At the r2SCAN meta-GGA level, wolframite nickel tungstate (pressurized to 4 GPa) (remark: doubtful) shows a hole mass (harmonic mean over directions) of 1.677 m_e.
According to HSE06 hybrid DFT, W2B (ditungsten boride) [I4/mcm, #140] (-2.25% strain along [001], no Poisson relaxation) has a density of states within about 0.2 eV of the Fermi level of 0.444 states/eV per atom, an energy relative to the unstrained cell of 12.20 meV/atom and a uniaxial stress, positive in tension of -14.65 GPa.
According to mTASK, Ag2TiN2 [P-3m1, #164] has a calculated band gap of 0.00 eV.
According to r2SCAN meta-GGA, Ca3Ga2O6 [I4/mmm, #139] (under uniaxial strain of +1% in the [100] direction) has a calculated smallest direct gap of 3.025 eV.
According to Hartree-Fock, C12H24MnN6O2S4 [P21/c] has a magnetic moment of 0.10 μB per atom.
According to WC, BaPdMnGa [R3m] has a density of states within about 0.2 eV of the Fermi level of 0.779 states/eV per atom, a mean Fermi velocity of 2.586 10⁵ m/s, a spin polarisation near the Fermi level of -33.54 % and a largest spin moment on one atom of 3.613 μB.
According to HSE06 hybrid DFT, In4Ga2P5As [P3m1, #156] (+4.5% strain along [1-100], no Poisson relaxation) has a mean distance to the nearest neighbour of 2.504 Å, a shortest distance from Ga to its first shell of neighbours of 2.379 Å and a longest distance from Ga to its first shell of neighbours of 2.569 Å.
At the OFR2 level, Sc2N [P63mc, #186] (remark: doubtful: it includes the strain energy of another functional's geometry) shows a formation energy of -1.42 eV per atom.